[transition-state theory on ωB97M-V//r2SCAN+rVV10 (no better than guessing on published processes)] Si(100)-(2×1) surface with two Cl per dimer (one on each atom) versus an amorphous SiO2 surface with 4.1 OH sites per nm², initial uptake of SiH3Cl with no inhibitor, precursor partial pressure 10 Pa (remark: r2SCAN+rVV10 missed its lab check on sticking probabilities; first steps on ideal surfaces, not a film's selectivity; one patch of a glass that a learned potential made; the limits are for a further step that takes 1 s or no time; the slab has a lower form; this approach missed its lab check on selectivity): lower limit of log10 of the uptake rate on Cl-terminated Si over that on SiO2 (400 °C) = -20.3, lower limit of log10 of the uptake rate on Cl-terminated Si over that on SiO2 (500 °C) = -19.4, lower limit of log10 of the uptake rate on Cl-terminated Si over that on SiO2 (600 °C) = -18.7, upper limit of log10 of the uptake rate on Cl-terminated Si over that on SiO2 (400 °C) = -6.0, upper limit of log10 of the uptake rate on Cl-terminated Si over that on SiO2 (500 °C) = -5.2, upper limit of log10 of the uptake rate on Cl-terminated Si over that on SiO2 (600 °C) = -4.5
[HSE06 hybrid DFT] α-Al2O3 [R-3c], interstitial C, net spin 1 μB at charge -1 and 0 μB at charge -2: mass-weighted displacement ΔQ between the charge states (-1/-2) = 2.74 amu^½ Å, largest displacement of an atom between the charge states (-1/-2) = 0.35 Å
[r2SCAN+rVV10] slab model of the monoclinic HfO2 (001) surface (P21/c, free-standing, 5 cation layers), zero adsorbate coverage (remark: not checked against measurements): effective coordination number in cation layer 1 (counted from the surface, mean of both faces) = 4.9, effective coordination number in cation layer 2 (counted from the surface, mean of both faces) = 6.3, effective coordination number in cation layer 3 (counted from the surface, mean of both faces) = 6.5
[LAK on r2SCAN geometries] low-density non-crystalline InGaZnO4 (mass density 4.75 g/cm³), O atom (bonded to 1 In and 2 Ga; 2.00 Å from the defect) at interstitial H (charge +1; as a hydroxyl; nearest metals In at 2.8 Å, In at 2.8 Å, Ga at 2.8 Å, In at 2.9 Å and Ga at 2.9 Å) (remark: such values missed their lab check; a learned potential made the glass): quadrupole coupling C_Q of ¹⁷O = 5.07 MHz
[ωB97M-V//ωB97X-D3(BJ)] the gas-phase dissociative ionization e⁻ + AlH2(tBu) → AlH2⁺ + tBu + 2 e⁻ (remark: not checked against measurements): thermochemical threshold energy at 0 K = 9.94 eV
[B2GP-PLYP-D3(BJ)//ωB97X-D3(BJ)] gaseous HfH2, name: hafnium dihydride (remark: not checked against measurements; spin-contaminated): vertical electron affinity = 0.42 eV, adiabatic electron affinity = 0.51 eV, anion vertical detachment energy = 0.60 eV
[r2SCAN+rVV10] adsorbate-free Ru (0001) facet, Ru atom (bonded to 10 C) of intact adsorbed Ru(EtCp)2, coverage = 0.99/nm2 (remark: at best metastable, as a reacted form is lower): shortest bond length Ru-C = 2.16 Å, longest bond length Ru-C = 2.23 Å, height above the adsorbate-free surface's top heavy atom = 4.1 Å
[r2SCAN on r2SCAN+rVV10 geometries] Al3O3N in the amorphous state, one H2O molecule, guest in the most stable position of one cell, its centre 2.27 Å from the nearest atom of the empty glass, nearest guest–host pair H–O at 1.58 Å (remark: not checked against measurements; a learned potential made the glass; for the intact gas, which may also react with the glass): solution energy (from the free gas, negative if bound) = -0.45 eV
[GGA-PBEsol] α-cristobalite SiO2(101) surface with 4.9 single silanol groups per nm², band of the rock of CH2 bonded to C and Si (the lower in wavenumber of 2 such; one mode per cell) at the reacting site after the step O-H* + Si(nPr)(OMe)3 → O-Si(nPr)(OMe)2* + MeOH, cell area 1.6 nm² (remark: not checked against measurements; the product may have lower forms): infrared intensity (per cell, field normal to the surface) = 0.5 km/mol
[LAK on r2SCAN geometries] Ga2O3 in the amorphous state, O atom (bonded to 3 Ga; 3.73 Å from the defect) at interstitial H (charge -1; as a hydroxyl; nearest metals Ga at 2.4 Å, Ga at 2.5 Å, Ga at 2.5 Å, Ga at 2.6 Å and Ga at 2.7 Å) (remark: such values missed their lab check; a learned potential made the glass; metals trap two of the electrons, and in HSE06 such forms are almost never as stable as charge +1; includes a lasting rearrangement of the glass): quadrupole coupling C_Q of ¹⁷O = 4.80 MHz
[a mean-field microkinetic model on rev-vdW-DF2 (worse than guessing on published processes)] Rh thermal ALD process Rh(CH2CHCH2)(CO)2/O2/H2 on Rh(211), doses: 10 Pa for 2 s then 100 Pa for 10 s then 100 Pa for 10 s, with 5 s purges (remark: this model missed its lab check; every site acts as a step edge in the model; the precursor already loosens a ligand as it lands; the model has no sink for the precursor's carbon, so any that stays limits growth; saturation is unsure, as dense layers rebuild the surface; self-limited growth): net Rh growth per cycle (100 °C) = 1.0 atoms/nm², net Rh growth per cycle (200 °C) = 5.1 atoms/nm², net Rh growth per cycle (300 °C) = 15 atoms/nm², net Rh growth per cycle (400 °C) = 8.1 atoms/nm²
[r2SCAN meta-GGA] amorphous In-Ga-Zn oxide (In:Ga:Zn = 1:1:2), 11 O atoms (those within 4 Å of the defect) at interstitial H (charge -1; as H on metal; nearest metals In at 1.8 Å, In at 2.0 Å, In at 2.9 Å, Zn at 3.0 Å and Zn at 3.0 Å) (remark: not checked against measurements; a learned potential made the glass; usually not the lowest form at this charge; includes a lasting rearrangement of the glass; without the cell's charged background, about 0.2 eV higher per unit of positive charge): mean initial-state O 1s binding-energy shift (relative to the same atoms without the defect) = -0.09 eV
[harmonic transition-state theory on optB88-vdW//rev-vdW-DF2] the reaction Hf(NH)I* → Hf(NH)* + I* on Hf/N-terminated HfN(100) (remark: the same calculation in rev-vdW-DF2 missed its lab check on barriers; the program warned about an electronic state; close to its periodic image, so may depend on the cell's size): log10 of the forward rate constant in s⁻¹ (200 °C) = 4.8, log10 of the forward rate constant in s⁻¹ (300 °C) = 6.1, log10 of the forward rate constant in s⁻¹ (400 °C) = 7.1, log10 of the backward rate constant in s⁻¹ (300 °C, per site at unit coverages) = 11.7
[r2SCAN meta-GGA] As dangling bond with one As, one Ga and one In back-bond near the Al2O3/As-terminated In0.5Ga0.5As(001) interface, 1.4 Å into the In0.5Ga0.5As from interface 2, the lower As-terminated (001) face of In0.5Ga0.5As against Al2O3, total charge 0, reaction: As• + H2 → As-H + H (remark: one path at one site in one model; a route with other bond changes is lower; the released atom ends up bonded, not free; the end was held apart, and is no minimum; a doubtful saddle; no saddle lies above both ends; not checked against measurements): reverse barrier = 0.00 eV
[r2SCAN+rVV10] a single Ag adatom at a close-packed step of Mo(110) (remark: this method missed its lab check on barriers; the slab's magnetism may be an artefact): hopping barrier on the upper terrace = 0.175 eV, hopping barrier along the step's foot = 0.219 eV, barrier for descending the step by a hop, from its upper edge = 0.451 eV, Ehrlich-Schwoebel barrier by a hop (descent saddle less terrace saddle) = 0.361 eV
[CCSD(T)//ωB97X-D3(BJ)] gas-phase dissociative ionization e⁻ + GaMe2(PH3) → GaMe(PH3) + CH3⁺ + 2 e⁻ (remark: not checked against measurements): thermochemical threshold energy at 0 K = 11.35 eV